Calculated properties

## monoclinic Li<sub>2</sub>ScMnS<sub>4</sub> [P2/m]
DFT-HSE06 results
density of states within about 0.4 eV of the Fermi level: 0.082 states/eV per atom
spin polarisation near the Fermi level: 98.68 %
largest spin moment on one atom: 4.011 μB

## cubic Ca<sub>4</sub>Rh<sub>3</sub>H<sub>12</sub> [Im-3m]
DFT-HSE06 results
density of states within about 0.4 eV of the Fermi level: 0.114 states/eV per atom

## rhombohedral Ba<sub>2</sub>Au<sub>3</sub> [R-3m]
DFT-r2SCAN results
density of states within about 0.4 eV of the Fermi level: 0.481 states/eV per atom

## tetragonal Cs<sub>2</sub>NbClI<sub>5</sub> [I4mm], substitutional Te on the Cl site (Te<sub>Cl</sub>), 1 in 4
HISS results
density of states within about 0.4 eV of the Fermi level: 0.223 states/eV per atom

## CoPdAs6 [C2/m], neutral O interstitial, 32-atom cell
TASK results
remark: doubtful
density of states within about 0.4 eV of the Fermi level: 0.335 states/eV per atom

## rhombohedral La<sub>2</sub>Ir<sub>3</sub>Ga [R-3m], neutral La vacancy (V<sub>La</sub>), 24-atom cell
vdW-DF3-opt1 results
density of states within about 0.4 eV of the Fermi level: 0.567 states/eV per atom

## hexagonal ZrNi<sub>6</sub>Si<sub>4</sub> [P-6m2]
MGGAC results
remark: doubtful: the average over energy may be far from the value at the Fermi level itself, and can even change the other way
density of states within about 0.4 eV of the Fermi level: 0.482 states/eV per atom

## cubic NbCo<sub>5</sub> [F-43m], neutral Co vacancy (V<sub>Co</sub>) (16-fold site), 24-atom cell
HSE12s results
density of states within about 0.4 eV of the Fermi level: 0.313 states/eV per atom
spin polarisation near the Fermi level: -7.34 %
net spin moment of the cell: 29.94 μB
largest spin moment on one atom: 2.106 μB

## cubic Ti<sub>3</sub>Zn<sub>2</sub>O [P4<sub>1</sub>32]
vdW-DF2 results
density of states within about 0.4 eV of the Fermi level: 0.880 states/eV per atom

## cubic TiNbV<sub>4</sub> [F-43m], neutral vanadium-on-Ti antisite, 24-atom cell
DFT-HSE06 results
density of states within about 0.4 eV of the Fermi level: 1.348 states/eV per atom

## tetragonal Pd<sub>5</sub>AuAs [P4/mmm], substitutional Pt on the Pd site (Pt<sub>Pd</sub>) (11-fold site), 1 in 20
HISS results
density of states within about 0.4 eV of the Fermi level: 0.319 states/eV per atom

## hexagonal Ti<sub>2</sub>ZnN [P6<sub>3</sub>/mmc], substitutional Mg on the Ti site (Mg<sub>Ti</sub>), 1 in 16
DFT-HSE06 results
density of states within about 0.4 eV of the Fermi level: 0.353 states/eV per atom

## D022 vanadium trialuminide, substitutional Fe on the vanadium site (Fe<sub>V</sub>), 1 in 9
DFT-PBEsol results
density of states within about 0.4 eV of the Fermi level: 0.336 states/eV per atom
spin polarisation near the Fermi level: -4.33 %
net spin moment of the cell: 1.906 μB
largest spin moment on one atom: 1.675 μB

## B8 aluminum arsenide, substitutional Na on the Al site (Na<sub>Al</sub>), 1 in 18
DFT (LDA) results
density of states within about 0.4 eV of the Fermi level: 0.331 states/eV per atom

## monoclinic Hf<sub>2</sub>Ta<sub>4</sub>C<sub>5</sub> [C2/m], substitutional N on the C site (N<sub>C</sub>) (next to 6 Hf), 1 in 15
DFT-r2SCAN results
density of states within about 0.4 eV of the Fermi level: 0.281 states/eV per atom

## Ca2AuZn4Si3 [P-4m2], neutral Si vacancy (8-fold site), 30-atom cell
r2SCAN+SOC results
density of states within about 0.4 eV of the Fermi level: 0.297 states/eV per atom

## triclinic LaO<sub>2</sub> [P-1]
BEEF-vdW results
density of states within about 0.4 eV of the Fermi level: 0.802 states/eV per atom

## tetragonal CoPdZn<sub>6</sub> [P4/mmm]
TASK results
density of states within about 0.4 eV of the Fermi level: 0.466 states/eV per atom

## MgAg3Ga3 [R-3], neutral Mg interstitial, 28-atom cell
DFT-r2SCAN results
density of states within about 0.4 eV of the Fermi level: 0.229 states/eV per atom

## rhombohedral Ti<sub>3</sub>Nb<sub>2</sub>Al<sub>2</sub>C<sub>3</sub> [R-3m], neutral Ti vacancy (V<sub>Ti</sub>) (6-fold site), 40-atom cell
DFT-PBEsol results
density of states within about 0.4 eV of the Fermi level: 0.337 states/eV per atom

## tetragonal Ca<sub>8</sub>Sb<sub>5</sub>P [I-4]
GAM results
density of states within about 0.4 eV of the Fermi level: 0.586 states/eV per atom

## MnPd2Pt2Zn3 [Pmmm]
DFT (LDA) results
density of states within about 0.4 eV of the Fermi level: 0.305 states/eV per atom
spin polarisation near the Fermi level: -15.48 %
largest spin moment on one atom: 3.751 μB

## monoclinic Ta<sub>2</sub>Pt<sub>2</sub>SiGe [Pm]
DFT-r2SCAN results
density of states within about 0.4 eV of the Fermi level: 0.319 states/eV per atom
shear modulus (Hill average): 82.22 GPa
Young's modulus (Hill average): 217.3 GPa
energy of mixing from TaPtGe and TaPtSi in the P21/m structure: 8.439 meV/atom
Poisson's ratio (Hill average): 0.322
longitudinal speed of sound in a polycrystal: 4.575 km/s

## orthorhombic Sr<sub>8</sub>MgIn<sub>2</sub> [Immm]
optB88-vdW results
density of states within about 0.4 eV of the Fermi level: 0.926 states/eV per atom

## L21 Co<sub>2</sub>FeAl, substitutional Cd on the Al site (Cd<sub>Al</sub>), 1 in 8
TASK results
density of states within about 0.4 eV of the Fermi level: 0.484 states/eV per atom
spin polarisation near the Fermi level: -34.80 %
largest spin moment on one atom: 3.068 μB

## Zr6PtPd [Pm-3]
DFT-HSE06 results
density of states within about 0.4 eV of the Fermi level: 0.831 states/eV per atom

## trigonal RuTlTeO<sub>6</sub> [P312], neutral native O interstitial (O<sub>i</sub>), 27-atom cell
DFT-r2SCAN results
density of states within about 0.4 eV of the Fermi level: 0.236 states/eV per atom
spin polarisation near the Fermi level: -27.47 %
net spin moment of the cell: 3.573 μB
largest spin moment on one atom: 1.532 μB

## hexagonal Nb<sub>4</sub>ZnAlC<sub>2</sub> [P-6m2], neutral Nb vacancy (V<sub>Nb</sub>) (site 1 of 2), 32-atom cell
DFT-PBEsol results
density of states within about 0.4 eV of the Fermi level: 0.434 states/eV per atom

## rhombohedral Bi<sub>2</sub>AsTe [R-3m], neutral interstitial He (He<sub>i</sub>), 32-atom cell
r2SCAN+SOC results
density of states within about 0.4 eV of the Fermi level: 0.455 states/eV per atom

## hexagonal Ca<sub>3</sub>ZnAl<sub>3</sub>Ge<sub>2</sub> [P-62m]
WC results
density of states within about 0.4 eV of the Fermi level: 0.319 states/eV per atom

## Zr8Ir5RhCo2 [Cm]
DFT-r2SCAN results
density of states within about 0.4 eV of the Fermi level: 0.626 states/eV per atom
energy of mixing from Zr4Rh3Co and Zr4Ir3Co in the Pm structure: -7.480 meV/atom

## K2TiRuO6 [Fm-3m], neutral Ti vacancy, 40-atom cell
DFT-HSE06 results
density of states within about 0.4 eV of the Fermi level: 0.177 states/eV per atom